Computed values

[HSE06] NiPt2Co (space group P4/mmm) (remark: doubtful: the cell and its end members may not have kept one structure): mixing energy relative to Ni3Co and Pt3Co in the Pm-3m structure = -83.83 meV per atom